formula, system, method, remark, outward kinetic energy left to the HfS once it has escaped (estimated after a recoil of 19.54 eV) [eV], outward kinetic energy left to the HfS once it has escaped (estimated after a recoil of 22.07 eV) [eV]
"S-substituted reconstructed clean monoclinic HfO₂(001), with 11.4 S per nm² on O sites", "recoil ejection of HfS from the surface, kick along the outward surface normal applied to HfS as a unit, bridging ligands included, 2 Hf-O, 4 Hf-S and 2 S-Hf surface bonds, Hf 1.36 Å beneath the topmost atom, 1.06 nm² supercell, T = 0 K", r2SCAN molecular dynamics, not checked against measurements, 0.40, 3.86